amorphous indium-zinc oxide (5:1 In:Zn), O atom (bonded to 4 In at 2.09 to 2.22 Å), defect-free quenched configuration #3 by LAK on r2SCAN geometries (remark: such values missed their lab check; a learned potential made the glass) -> quadrupole coupling C_Q of ¹⁷O -2.66 MHz
MgZn7Se8 [F-43m], Zr_Zn defect, ordered alloy, Wyckoff position 4b, coordinated by 4 Se at an average distance of 2.47 Å by DFT (r2SCAN) -> Bader charge of the Zr atom (defect charge +2) 2.01 e, Bader charge of the Zr atom (defect charge +1) 1.75 e, Bader charge of the Zr atom (defect charge 0) 1.42 e
surface reaction of adsorbed MoCl4 with adsorbed Si, giving adsorbed MoCl3 and SiCl, on the mixed Mo/Si-terminated (110) face of tetragonal MoSi2 by RPBE//rev-vdW-DF2 (remark: this method puts whole depositions too far uphill) -> reaction energy (each species adsorbed separately) 0.39 eV
reaction CHCHCCHCH* + O* → CHCHCCHC* + OH* on the Rh(100) surface by RPBE//rev-vdW-DF2 -> activation barrier from the separately adsorbed reactants 0.80 eV
TiAl3 [I4/mmm], vacancy-mediated migration of Sc, substitutional on the Al site, paired with V_Al by optB86b-vdW on r2SCAN geometries (remark: not checked against measurements; an upper bound; activation energies built on it missed their lab check) -> migration barrier (within the (001) plane) 1.68 eV, upper bound on the migration barrier (in all three dimensions) 2.26 eV, top of the highest hop in which the guest moves (above the lowest guest-vacancy pair) 0.85 eV
α-Ga2O3, Pd_i defect by hybrid DFT (HSE06) (remark: the guest may have taken a host atom's site) -> distance from the Pd atom to its nearest neighbour, O (charge +4) 1.92 Å
CaF2 [Fm-3m], Cl migration by the interstitial mechanism, path: the lowest for long-range travel, charge +1 by DFT (r2SCAN) (remark: not checked against measurements) -> lowest principal value of the saddle's elastic dipole less the ground state's orientation average (positive if it expands the crystal) -5.6 eV, middle principal value of the saddle's elastic dipole less the ground state's orientation average (positive if it expands the crystal) -1.7 eV, highest principal value of the saddle's elastic dipole less the ground state's orientation average (positive if it expands the crystal) 1.0 eV
bilayer of ZrSSe (S-Zr-Se from the bottom) on SnSe2 in AbC CaB stacking, sites labeled bottom to top, uppercase for anions and lowercase for cations, strained to the same lattice parameter by optB86b-vdW (remark: not checked against measurements; sensitive to the choice of valence shells) -> energy relative to AbC AbC stacking 75.12 meV per unit cell, interlayer spacing between the facing atomic planes 3.563 Å
reaction SiH3N(CH3)2* → N(CH3)2* + SiH3* on Si-terminated C54-TiSi2(111) precovered with 3.9 (Cp) per nm², 1.82 nm² of surface per periodic cell by optB88-vdW//rev-vdW-DF2 (remark: the same calculation in rev-vdW-DF2 missed its lab check on clean surfaces' barriers; it may split as it lands; the layer has a lower arrangement that the search missed; the surface itself rearranges; the layer rearranges into a higher form than its reference, and a lower one may exist; getting through the layer probably has a higher barrier) -> activation barrier from the adsorbed reactant 1.19 eV
Ti [P63/mmc], kink in the alternating A- and B-type close-packed steps on the (0001) surface, non-reconstructed (-1 3 -2 18) vicinal slab, 7.2 Å kink separation, 9.0 Å terrace width, mean value for step types A and B by r2SCAN+rVV10 on rescaled PBEsol geometries (remark: this method missed its lab check; not converged with the slab's thickness or the k-mesh; run without spin, though a magnetic state lies lower) -> kink formation energy 90 meV, mean distance between thermal kinks (estimated at 25 °C for independent kinks) 5.2 nm, mean distance between thermal kinks (estimated at 200 °C for independent kinks) 1.6 nm, mean distance between thermal kinks (estimated at 400 °C for independent kinks) 0.98 nm
short-circuited thin-film capacitor of (001)-oriented P4mm KNbO3 contacted by the SrO planes of two SrMoO3(001) electrodes, 17 cation planes thick, ending in NbO2, cubic perovskite SrMoO3 strained to fit the film, started as one domain, polarity named as it started by spin-polarized r2SCAN+rVV10 on geometries relaxed without spin (remark: the same calculation in HSE06 missed its lab check; the film split into two opposed domains, so its polarization and field are only means; sensitive to the k-mesh; carriers spilled into the film in r2SCAN+rVV10, so barriers and fields reflect a pinned band edge, not the interface; rough, as the potential in the film isn't linear) -> electron barrier (interface that the polarization points away from) -0.39 eV, electron barrier (interface that the polarization points toward) -0.36 eV, hole barrier (interface that the polarization points away from) 2.35 eV, hole barrier (interface that the polarization points toward) 2.31 eV
m-HfO2, Ca_Hf–V_O center, oxygen site having 3 hafnium neighbours, mean distance 2.08 Å, excess of spin-up over spin-down worth 1 μB at charge -1 and 0 μB at charge -2, charge -2 relaxed to a metastable form by DD-r2SCAN -> mass-weighted displacement ΔQ between the charge states (-1/-2) 2.67 amu^½ Å, largest displacement of an atom between the charge states (-1/-2) 0.13 Å
vacant O site near the boundary between non-crystalline ZrO2 and non-crystalline Al2O3, at a depth of 1.9 Å in amorphous Al2O3 from interface 1, 3-fold coordinated by Al, E_F = E_VBM of a-ZrO2, relative to molecular O2 by DFT (r2SCAN) (remark: one site in one model; includes a wider rearrangement of the stack; not converged with the cell's size; not checked against measurements) -> formation energy (charge 0) 6.56 eV
polar orthorhombic (Pca21) Hf0.5Zr0.5O2 with N on 3.12% of the anion sites and compensating vacancies on 1.56% of the O sites, (111) film at 0% biaxial strain, one quasi-random Hf16Zr16O61N2 cell by DFT (PBEsol) (remark: not checked against measurements) -> lattice constant a 5.247 Å, lattice constant b 5.037 Å, lattice constant c 5.073 Å
a-GeSe, reaction Ge-Se + NH3 → Ge-NH2 + H-Se of one molecule with one Ge-Se bond, at the top of the reaction barrier for one typical 2.4 Å bond, first shell of attacked Ge: 4 Se, of departing Se: 2 Ge, starting angle at Se 98° by r2SCAN+rVV10 (remark: a learned potential made the glass; a higher saddle may lie on the way) -> imaginary wavenumber with the rest of the glass held still 477 cm-1, distance from the attacked Ge to the leaving Se 3.52 Å, distance from the attacked Ge to the molecule's N 1.88 Å, distance from the molecule's N to the transferred H 1.83 Å, distance from the leaving Se to the transferred H 1.50 Å
bare Ta(110) surface, O atom (in C4O4W; bonded to C, and to 3 Ta of the surface; one of 3 alike) of the adsorbed product of the step W(CO)5* → W(CO)4* + CO* (earlier: W(CO)6 dissociates at its bond to CO), coverage 0.81 × 10¹⁴ cm⁻² by r2SCAN+rVV10 (remark: the product may have lower forms) -> bond length O-C 1.40 Å, shortest bond length O-Ta (to the surface) 2.24 Å, longest bond length O-Ta (to the surface) 2.31 Å, height above the adsorbate-free surface's top heavy atom 1.5 Å